## solid Cu(C8H23Si3)(C11H20N2) (C8H23Si3 has SMILES CC[Si-]([Si](C)(C)C)[Si](C)(C)C, C11H20N2 has SMILES CC(C)(C)n1[c-][n+](C(C)(C)C)cc1), molecular crystal in the P1̄ structure, primitive cell of 2 formula units
rev-vdW-DF2 results
remark: this method missed its lab check on differences between like compounds; this functional's sublimation energies depend on the pseudopotentials
electronic sublimation energy (no vibrational corrections): 153.1 kJ/mol
sublimation enthalpy ΔH_sub at 298 K: 149.0 kJ/mol
energy cost of breaking up the lattice into free molecules without geometry relaxation: 161.2 kJ/mol
ΔE_relax (isolated molecule, crystal geometry → optimized geometry): -8.1 kJ/mol

## MgZnO₂ (Pmc21) with 6.25% of the Zn sites occupied by Al (1.3×10²¹ cm⁻³), ordered alloy, periodic dopants in charge state q = 0, undoped lattice parameters from r2SCAN, w/o SOC
HSE06 on r2SCAN geometries results
remark: this method missed its lab check
rigid-band blue shift of the absorption edge of the undoped host at the same electron density: 1.117 eV
optical mass m_opt of the unperturbed host bands filled to the same electron concentration: 0.488 m₀
unscreened intraband plasma energy ħω_p of the dopant-free host with the Fermi level rigidly shifted to the same electron density: 1.93 eV

## reaction Co(Me-amd)2* → Co(CH3NC(CH2)NCH3)(Me-amd)* + H* on Si-terminated CoSi2(111) precovered with 8.1 H per nm², 1.49 nm² cell, Me-amd: N,N'-dimethylacetamidinate
r2SCAN+rVV10//rev-vdW-DF2 results
remark: the same calculation in rev-vdW-DF2 missed its lab check on clean surfaces' barriers; it may split as it lands; the layer has a lower arrangement that the search missed; may be bound too weakly, as this method favours another spin
activation energy (Ea) relative to the adsorbed reactant state: 1.46 eV

## isolated Al adatom on Hf(0001) at an A step (square microfacet)
transition-state theory on PBEsol results
remark: the same calculation in r2SCAN+rVV10 missed its lab check on barriers; the prefactor is assumed, and may be tenfold off
exchange-mediated step-descent rate per path, 25 °C: 5.7e+06 s⁻¹
exchange-mediated step-descent rate per path, 100 °C: 9.2e+07 s⁻¹
exchange-mediated step-descent rate per path, 250 °C: 2.2e+09 s⁻¹
exchange-mediated step-descent rate per path, 400 °C: 1.3e+10 s⁻¹

## a bilayer of BiTeBr (Te-Bi-Br from the bottom) in AbC BcA stacking, sites lettered from the bottom, anions in capitals
HSE06-D3(BJ) on r2SCAN+rVV10 geometries results
remark: not checked against measurements
dipole potential step (upper vacuum relative to lower vacuum): -1701.0 mV

## α-cristobalite SiO₂(101) surface with 4.9 single silanol groups per nm², band of the Si-O stretch of OH bonded to Si (mixed with the motion of the slab's own bonds; bend of OH bonded to Si; the lower in wavenumber of 2 such; 2 modes per cell) at the reacting site after the step O-Hf(C5H5)2Cl* + H2O → O-Hf(C5H5)2(OH)* + HCl (earlier: HfCp2Cl2 binds at O-H and loses Cl as HCl), cell area 1.6 nm²
DFT-PBEsol results
remark: such values missed their lab check in r2SCAN+rVV10; another conformer than in r2SCAN+rVV10; the product may have lower forms
ω_harm (intensity-weighted mean): 889 cm-1

## pristine W(110), O atom (in OH; bonded to H, and to 2 W of the surface; donating an H bond to O) of reacted BuPO3H2 (split into C4H10O2P (on W) and OH (on W)), θ = 0.67 nm⁻²
RPBE ΔSCF on r2SCAN+rVV10 geometries results
remark: not checked against measurements; other products may be lower
core-level O 1s binding-energy shift (relative to O bonded to H and P in gaseous BuPO3H2, after adding the adsorbate-free surface's work function): -3.21 eV

## reaction 7/2 Ti(N(CH3)2)2Cl2(g) + 1/2 Si2Cl6(g) → TiSi(s) + 5/2 TiCl4(g) + 7 CH3NCH2(g) + 7/2 H2(g)
ωB97M-V with measured sublimation enthalpies and rev-vdW-DF2's formation energy of the solid results
remark: this method missed its lab check
ΔH_rxn(298 K): 9.01 eV

## Ni3Al [Pm-3m], L12 structure, in shear on (111) along [11-2], other stresses relaxed
RPBE results
true shear stress at a shear strain of 1.4%: 0.79 GPa
true shear stress at a shear strain of 3.5%: 1.83 GPa
true shear stress at a shear strain of 7%: 3.13 GPa
true shear stress at a shear strain of 10.5%: 3.84 GPa
true shear stress at a shear strain of 12.2%: 4.00 GPa

## AlH3(N(CH3)3) adsorbed on Al-terminated γ-TiAl(110) precovered with 6.6 I per nm², surface cell area 1.37 nm²
r2SCAN+rVV10//rev-vdW-DF2 results
remark: the same calculation in rev-vdW-DF2 missed its lab check on clean surfaces; the layer rearranges into a higher form than its reference, and a lower one may exist; it may split as it lands; may include a further rebuilding of the surface; the slab's lower magnetic state isn't used
adsorption energy ΔE_ads (exothermic negative): -1.33 eV

## amorphous Ga-Zn oxide (Ga:Zn = 1:2), H atom (neighbours Ga at 1.62 Å (which has 3 O), Zn at 1.84 Å (3 O); nearest O at 2.77 and 2.85 Å) at an O vacancy holding one H (charge +1; as H on metal; the missing O was bonded to 1 Ga and 3 Zn; nearest metals Ga at 1.8 Å, Zn at 2.3 Å, Zn at 2.4 Å, Zn at 2.5 Å and Zn at 3.6 Å)
DFT-r2SCAN results
remark: such values missed their lab check, which had only other elements; a learned potential made the glass
NQCC C_Q for ²H: 0.089 MHz
asymmetry parameter η of the electric field gradient tensor: 0.03

## cubic yttria [Ia3̄, no. 206], pair made of Y-site Ca and Y-site Ge, charge 0, on the Y site with 6 O at 2.25 to 2.33 Å, atom: Ca with 6 O at 2.27 to 2.62 Å, part of the defect
PBEsol ΔSCF on r2SCAN geometries results
remark: such values missed their lab check, which had only other elements
ΔEB(Ca 2p) relative to Ca_Y (q = -1): 0.45 eV